Calculated properties

formula & space group & method & density of states within about 0.4 eV of the Fermi level [states/eV per atom] \\
\hline
Ga$_2$InN$_2$As & P3m1 & HSE06 & 0.063 \\
In$_3$Zn$_8$La$_3$ & C2/m & BEEF-vdW & 0.561 \\